First-principles data

With r2SCAN meta-GGA, we obtain for osmium diffusion by exchange with a vacancy in HfB2 [P6/mmm] (on the Hf sublattice, in a pair with one Hf vacancy) a q_Bader(Os) at the transition state of -0.26 e, a magnetic moment of Os at the transition state of 0 Bohr magnetons, a V_rel (saddle point) of 0.9 Å3, a minimum Os-B distance at the transition state of 2.27 Å and a minimum Os-Hf distance at the transition state of 2.60 Å. Calculations on amorphous W50Si20N30 with one W atom replaced by Ga (mean of the per-site values) with PBEsol on r²SCAN geometries (remark: not checked against measurements; a learned potential made the glass; the glass settled further at some sites) yield a substitutional defect formation energy (bulk Ga and bulk W reservoirs) of 0.99 eV. Calculations on a Si vacancy with added 2 H near the interface of pseudomorphic Si0.75Ge0.25 on Si(001) (located in Si, interface 1 at a distance of 3.4 Å) with HSE06 hybrid DFT (remark: one site in one model; this method missed its lab check) yield an isotropic Si-29 hyperfine coupling constant of the atom with the largest spin density, charge state -1 of -417.0 MHz. With LAK on r²SCAN geometries, we obtain for an In atom (bonded to 5 O; to 6 O without the defect; 2.44 Å from the defect) at an O vacancy with one H 2.1 Å away (charge -1; as H on metal; the missing O was bonded to 1 In, 1 Ga and 1 Zn; the metals nearest to the vacant site are Zn at 1.5 Å, Ga at 1.6 Å, In at 2.4 Å, Ga at 3.1 Å and Zn at 3.3 Å) in amorphous mixed oxide of indium, gallium and zinc in the atomic proportions 1:3:2 (remark: such values missed their lab check, which had only other elements; a learned potential made the glass; the structure isn't a minimum in HSE06; metals trap two of the electrons, and in HSE06 such forms are almost never as stable as charge +1) a ¹¹⁵In quadrupolar coupling constant C_Q of -202 MHz. With r²SCAN ΔSCF on r²SCAN+rVV10 geometries, we obtain for a surface Al atom (bonded to 8 Al, and to F of the adsorbate; level with the adsorbate-free surface's top heavy atom) beside the adsorbed product of the step WF5* → WF4* + F* (earlier: WF6 dissociates at its bond to F) on bare Al(111) (coverage 0.91 per nm²) (remark: its lab check passed, but had no case like this; not fully relaxed in its magnetic state; may be in another magnetic state; the product may have lower forms) an EB(Al 2p3/2) (EF = 0, calibrated to one experimental line) of 73.31 eV, an Al 2p3/2 binding energy shift relative to the substrate peak of 0.66 eV, an initial-state contribution to the substrate-referenced aluminum 2p3/2 binding-energy shift of 0.70 eV and a core-hole screening contribution to the Al 2p3/2 BE shift relative to the substrate signal of -0.04 eV. With RPBE//rev-vdW-DF2, we obtain for I transfer from adsorbed SiClI2 to the Ni/Si-terminated NiSi(010) surface (unit cell with b < a < c) to give SiClI* and I* (remark: the barrier may be too low, as DFT didn't follow the whole path) a forward activation barrier from the adsorbed reactant of 0.43 eV. With PBEsol on rescaled r²SCAN geometries, we obtain for the complex of an interstitial C atom and a substitutional S_Ru defect in Ru [P63/mmc] (pair at 1.77 Å in a cell of 96 lattice sites, no bridging host atoms, 4 Ru in the first shell of C) (remark: not checked against measurements; the interaction reaches far, so further shells and periodic images may matter) a binding energy of the complex (positive if association is favoured) of 0.645 eV. With harmonic transition-state theory on rev-vdW-DF2, we obtain for the transfer of one iodine atom from SiH2I2* to the surface, leaving SiH2I*, on Co/Si-terminated CoSi(100) at an initial coverage of 20.5 Co* per nm² (A = 1.17 nm²) (remark: this method missed its lab check on clean surfaces' barriers; further bonds break past the saddle) a log10 of the reaction probability per gas-surface collision at 300 °C of 0.0. With r2SCAN meta-GGA, we obtain for a Si dangling bond (backed by three Si, a centre of the Pb family) near the interface of SiO2/Si0.75Ge0.25(110) strained to Si (0.7 Å into the Si0.75Ge0.25 from interface 2, total charge 0, reaction: Si• + HF → Si-F + H) (remark: one path at one site in one model; not checked against measurements) a ΔE(∞), reactants and products each at infinite separation of 0.50 eV. With r²SCAN+rVV10, we obtain for the ligand transfer F* + AlCl(CH3)2 → CH3* + AlFCl(CH3), which hands CH3 to a top Ga atom (originally bonded to 3 N and 3 F) on GaN(0001) with three F for every four top Ga atoms (cell area 1.40 nm²) (remark: other bonds change too; the polar slab has an unscreened field) a C-Ga distance of the newly formed bond in the product of 1.95 Å. With r²SCAN+rVV10, we obtain for the reaction GeH3(g) + H* → GeH4(g) (abstraction by a radical) at a surface Sn atom next to Ge on H-covered Ge(001)-2×1 (2.56 nm² cell) a ΔE_ZPE of the overall reaction, from separated reactants to separated products of 0.09 eV. With r²SCAN with half a core hole, we obtain for an O atom (of a hydroxyl; neighbours In at 2.20 Å (which has 6 O), In at 2.21 Å (6 O), In at 2.38 Å (5 O); H at 0.967 Å; 0.97 Å from the defect) at interstitial H (charge +1; as a hydroxyl; nearest metals In at 2.6 Å, In at 2.7 Å, In at 2.7 Å, In at 3.0 Å and In at 3.1 Å) in amorphous mixed oxide of indium, gallium and zinc in the atomic proportions 4:1:1 (1 eV smearing, energy calibration from the experimental ZnO peak position) (remark: not checked against measurements; a learned potential made the glass) a X-ray absorption cross-section σ at O K-edge peak 1 of 2 of 1.18 Mb and a X-ray absorption cross-section σ at the 2nd of 2 O K-edge peaks of 1.10 Mb. With G0W0@ωB97X-D3(BJ)//ωB97X-D3(BJ), we obtain for gaseous SiF(NH2)2 (name: diamidofluorosilicon) (remark: not checked against measurements) a binding energy of occupied level 1, counted from the highest, with levels of like energy grouped of 8.2 eV, a binding energy of occupied level 2, counted from the highest, with levels of like energy grouped of 10.6 eV, a binding energy of occupied level 3, counted from the highest, with levels of like energy grouped of 10.8 eV, a binding energy of occupied level 4, counted from the highest, with levels of like energy grouped of 11.4 eV, a binding energy of occupied level 5, counted from the highest, with levels of like energy grouped of 14.2 eV and a binding energy of occupied level 6, counted from the highest, with levels of like energy grouped of 15.2 eV. Calculations on 2H-MoTe2 (P63/mmc) substitutionally doped with vanadium to 4.1×10²⁰ cm⁻³ (3.12% of the molybdenum sites) (layered crystal in bulk form, neutral dopant superlattice, r2SCAN+rVV10 cell parameters of the undoped host, SOC excluded) with TASK on r²SCAN+rVV10 geometries (remark: the same calculation in HSE06 missed its lab check) yield a conductivity effective mass along c for the undoped host with rigid bands at the same hole concentration of 1.79 m_e and a conductivity effective mass perpendicular to c for the undoped host with rigid bands at the same hole concentration of 0.926 m_e. Calculations on the gas-phase ligand exchange Ru(CH3)Cp(CO)2 + AlCl3 → RuCpCl(CO)2 + Al(CH3)Cl2 with ωB97X-D3(BJ) yield a r(Ru–C) of the reacting bond in the first reactant of 2.12 Å, a Mayer bond order of the reacting Ru-C bond in the first reactant of 0.94, an atomic charge of Ru in the first reactant from Hirshfeld population analysis of 0.33 e, a bond distance d(Al–Cl) (reactant 2, reacting bond) of 2.07 Å, an Al–Cl Mayer bond order in the second reactant (reacting bond) of 1.27 and a charge on the aluminum centre in the second reactant by Hirshfeld partitioning of 0.54 e. Calculations on a Ga atom (neighbours O at 1.82, 1.86 and 1.87 Å; nearest metal Ga at 2.80 Å; 1.78 Å from the defect) at an O vacancy with one H 3.6 Å away (charge 0; as H on metal; the missing O was bonded to 2 Ga and 1 Zn; the metals nearest to the vacant site are Ga at 1.6 Å, Ga at 1.8 Å, Zn at 2.1 Å, Ga at 3.2 Å and Ga at 3.3 Å) in amorphous Ga-Zn oxide (Ga:Zn = 2:1) with LAK on r²SCAN geometries (remark: not checked against measurements; a learned potential made the glass; the isotropic part lacks core polarization; this form is never the stable one in HSE06) yield an isotropic component of the ⁶⁹Ga hyperfine coupling tensor of 781 MHz, a ⁶⁹Ga hyperfine tensor principal component with the smallest absolute value of 725 MHz, a ⁶⁹Ga hyperfine coupling Ayy (intermediate-magnitude principal value) of 727 MHz and a ⁶⁹Ga hyperfine coupling Azz (largest-magnitude principal value) of 892 MHz.